Calculated properties

We ran DFT (r2SCAN) on orthorhombic SnTi2Zr in Cmcm and found that its density of states at the Fermi energy including spin-orbit interaction is 0.52 per eV per atom.

When rhombohedral SnCr4Se8 in R-3m is calculated with DFT (r2SCAN), the density of states at the Fermi energy including spin-orbit interaction is 0.38 per eV per atom.

When orthorhombic Au6MnMg5 in Immm is calculated with DFT (r2SCAN), the density of states at the Fermi energy including spin-orbit interaction is 0.29 per eV per atom.

When W2NiRh in Pmm2 is calculated with DFT (r2SCAN), the density of states at the Fermi energy including spin-orbit interaction is 0.65 per eV per atom and the cohesion energy calculated with SO coupling is 6.26 eV/atom.

When V2Co2Ir in P4/mbm is calculated with DFT (r2SCAN), the density of states at the Fermi energy including spin-orbit interaction is 0.80 per eV per atom and the cohesion energy calculated with SO coupling is 5.17 eV/atom.

We ran DFT (r2SCAN) on cubic HgLu3N in Pm-3m and found that its density of states at the Fermi energy including spin-orbit interaction is 0.11 per eV per atom.

When tetragonal Sn4Zn3PdBa2 in P-4m2 is calculated with DFT (r2SCAN), the density of states at the Fermi energy including spin-orbit interaction is 0.41 per eV per atom.

When Co5IrPt6 in Immm is calculated with DFT (r2SCAN), the density of states at the Fermi energy including spin-orbit interaction is 0.60 per eV per atom and the cohesion energy calculated with SO coupling is 5.13 eV/atom.

We ran DFT (r2SCAN) on cubic SnGaZr6 in Pm-3 and found that its density of states at the Fermi energy including spin-orbit interaction is 0.87 per eV per atom.

When orthorhombic Zn3AuZr4 in Pmm2 is calculated with DFT (r2SCAN), the density of states at the Fermi energy including spin-orbit interaction is 0.85 per eV per atom.

We ran DFT (r2SCAN) on orthorhombic In3Ir2Sr in Cmcm and found that its density of states at the Fermi energy including spin-orbit interaction is 0.47 per eV per atom.

We ran r2SCAN+rVV10 on triclinic SnAuTe3 in P-1 and found that its density of states at the Fermi energy including spin-orbit interaction is 0.22 per eV per atom.

When Y6BiSe5 in C2/m is calculated with r2SCAN+rVV10, the density of states at the Fermi energy including spin-orbit interaction is 0.42 per eV per atom.

We ran DFT (r2SCAN) on hexagonal NiPuAs in P63/mmc and found that its density of states at the Fermi energy including spin-orbit interaction is 1.75 per eV per atom.

We ran DFT (r2SCAN) on orthorhombic Bi3In13 in Amm2 and found that its density of states at the Fermi energy including spin-orbit interaction is 0.40 per eV per atom.

We ran DFT (r2SCAN) on monoclinic TcPaO5 in C2/c and found that its density of states at the Fermi energy including spin-orbit interaction is 0.30 per eV per atom.